First-principles data

Calculations on YSb3Se6 (space group P2_1/m, No. 11) with evGW0 from r²SCAN yield a minimum direct band gap (evGW0) of 1.24 eV.
With evGW0 from r²SCAN, we obtain for wurtzite MgS (space group P6_3mc, No. 186) a minimum direct band gap (evGW0) of 5.82 eV.
With evGW0 from r²SCAN, we obtain for Zr3O3N2 (space group Cmcm, No. 63) a minimum direct band gap (evGW0) of 4.76 eV.
With evGW0 from r²SCAN, we obtain for PbSn4Te5 (space group I4/mmm, No. 139) a minimum direct band gap (evGW0) of 0.43 eV.
Calculations on N2S4O2 (space group P-1, No. 2) with evGW0 from r²SCAN yield a minimum direct band gap (evGW0) of 4.83 eV.
With evGW0 from r²SCAN, we obtain for InAlN2 (space group Pmc21) a minimum direct band gap (evGW0) of 2.94 eV. Experiment gives Al0.5In0.5N (alloy, wurtzite, P63mc) an optical gap of 2.56 eV (film, sputtered on sapphire, degenerate n-type 10^20-10^21 cm-3, Burstein-Moss shifted).
With evGW0 from r²SCAN, we obtain for ZrSnO4 (space group Cmmm, No. 65) a minimum direct band gap (evGW0) of 4.59 eV.
With evGW0 from r²SCAN, we obtain for TlGe3SbTe5 (space group R3m, No. 160) a minimum direct band gap (evGW0) of 0.82 eV.